DFT-PBEsol run on YInAl2O6 (yttrium indium aluminum oxide) (space group R3, rhombohedral) finished: mixing energy relative to InAlO3 and YAlO3 in the R32 structure = -8.141 meV atom⁻¹